Relaxed structures from a DFT study of the reaction C2H2* → 2 CH* on Al-terminated θ-CuAl2(001) precovered with 5.5 N per nm²

They can include metastable forms and reference structures, such as a clean host or a free molecule. Learned potentials proposed many of the starting structures, and made any amorphous part.

A slab (Al64Cu24N8), relaxed in rev-vdW-DF2 with the first 48 atoms held:
96
Lattice="12.0884 0 0 0 12.0884 0 0 0 22.5" pbc="T T F"
Al 3.979 0.957 6
Al 10.023 0.957 6
Al 0.957 2.065 6
Al 7.001 2.065 6
Al 5.088 3.979 6
Al 11.132 3.979 6
Al 2.065 5.088 6
Al 8.11 5.088 6
Al 3.979 7.001 6
Al 10.023 7.001 6
Al 0.957 8.11 6
Al 7.001 8.11 6
Al 5.088 10.023 6
Al 11.132 10.023 6
Al 2.065 11.132 6
Al 8.11 11.132 6
Cu 0 0 7.218
Cu 6.044 0 7.218
Cu 3.022 3.022 7.218
Cu 9.066 3.022 7.218
Cu 0 6.044 7.218
Cu 6.044 6.044 7.218
Cu 3.022 9.066 7.218
Cu 9.066 9.066 7.218
Al 2.065 0.957 8.435
Al 8.11 0.957 8.435
Al 5.088 2.065 8.435
Al 11.132 2.065 8.435
Al 0.957 3.979 8.435
Al 7.001 3.979 8.435
Al 3.979 5.088 8.435
Al 10.023 5.088 8.435
Al 2.065 7.001 8.435
Al 8.11 7.001 8.435
Al 5.088 8.11 8.435
Al 11.132 8.11 8.435
Al 0.957 10.023 8.435
Al 7.001 10.023 8.435
Al 3.979 11.132 8.435
Al 10.023 11.132 8.435
Cu 0 0 9.653
Cu 6.044 0 9.653
Cu 3.022 3.022 9.653
Cu 9.066 3.022 9.653
Cu 0 6.044 9.653
Cu 6.044 6.044 9.653
Cu 3.022 9.066 9.653
Cu 9.066 9.066 9.653
Al 11.188 3.951 10.712
Al 2.071 11.156 10.73
Al 3.978 1.009 10.815
Al 10.085 1.022 10.837
Al 0.985 1.995 10.844
Al 5.114 3.936 10.807
Al 2.123 5.171 10.781
Al 8.148 5.183 10.762
Al 11.194 9.893 10.75
Al 5.131 9.955 10.803
Al 8.114 11.223 10.778
Al 7.025 1.99 10.885
Al 4.12 7.103 10.938
Al 10.095 7.104 10.939
Al 1.056 7.988 10.92
Al 7.101 8.003 10.921
Cu 9.092 3.145 11.955
Cu 12.018 11.904 12.041
Cu 12.055 5.933 12.139
Cu 3.024 9.21 12.129
Cu 9.035 9.308 12.127
Cu 2.891 3.111 12.199
Cu 6.14 5.806 12.23
Cu 5.914 12.015 12.189
Al 0.637 3.841 13.13
Al 3.719 5.262 13.112
Al 6.739 9.894 13.122
Al 0.821 9.959 13.147
Al 9.858 11.428 13.139
Al 3.45 11.564 13.103
Al 4.965 2.206 13.158
Al 10.018 5.422 13.454
Al 1.236 1.217 13.569
Al 7.333 4.054 13.682
Al 1.499 7.304 13.671
Al 7.567 7.268 13.738
Al 4.515 7.891 13.686
Al 7.46 1.069 13.77
Al 10.544 8.205 13.76
N 9.217 3.792 13.866
N 9.211 0.722 14.175
Al 10.255 2.244 14.156
N 6.436 2.544 14.195
N 12.077 2.463 14.182
N 3.175 6.682 14.163
N 9.307 6.918 14.241
N 6.205 8.461 14.165
N 0.21 8.562 14.178
